DFT results

r²SCAN gives the (011) facet of YReB₂ (Pnma) a surface formation energy of 2.3 J m-2.
r2SCAN+rVV10 predicts that the (201̄) facet of PdV₂S₆ (C2/m) has a surface formation energy of 0.2 J m-2.
r²SCAN gives the (10-12) surface of wurtzite GaSb (P63mc) (remark: may be polar) a surface formation energy of 0.7 J m-2.
r²SCAN predicts that the (02-21) surface of Nb3Mo4 (R-3m) has a surface formation energy of 3.2 J m-2.
r²SCAN gives the (101) facet of La₁₂Ni₅Bi (Immm) (without spin polarization) a surface formation energy of 0.8 J m-2.
r²SCAN gives the (112) facet of ZrRuSi₂ (Cmcm) a surface formation energy of 1.7 J m-2.
r²SCAN gives the (110) surface of Mg5ZnSn6Sb12 (I-4) (remark: perhaps lowered by a distortion) a surface formation energy of 0.5 J m-2.
r²SCAN predicts that the (0001) surface of Ti3Co2Cu2Sb4 (R3m) has a surface formation energy of 0.6 J m-2.
r²SCAN gives the (112) facet of BeGeP₂ (I4̄2d) (remark: may be polar) a surface formation energy of 1.3 J m-2.
r²SCAN predicts that the (011̄8) facet of CaYHf₂N₄ (R3̄m) has a surface formation energy of 1.3 J m-2.
r²SCAN predicts that the (111̄) facet of Ca₄LaBiTa₂O₁₂ (P1) has a surface formation energy of 1.2 J m-2.
r²SCAN predicts that the (132) surface of CaAlTiN3 (Cmcm) has a surface formation energy of 0.8 J m-2.
r²SCAN gives the (001) facet of chalcopyrite CdSnP₂ (I4̄2d) a surface formation energy of 0.7 J m-2.
r2SCAN+rVV10 gives the (112) facet of InSn₂Br₅ (I4/mcm) a surface formation energy of 0.2 J m-2.
r2SCAN+rVV10 predicts that the (001) facet of Cs₂Cu₂In₂Te₅ (I4̄) has a surface formation energy of 0.3 J m-2.
r²SCAN predicts that the (113) surface of BaSF (P4/nmm) (remark: perhaps lowered by a distortion) has a surface formation energy of 0.0 J m-2.